Calculated properties

According to r²SCAN+rVV10, a Pt(Pb) center in rocksalt lead monoselenide has a dNN(Pt–Se) at q = +2 of 2.56 Å, a platinum displacement from the lattice site in the +2 charge state of 0.05 Å, a dNN(Pt–Se) at q = 0 of 2.54 Å and a platinum displacement from the lattice site in the 0 charge state of 0.01 Å.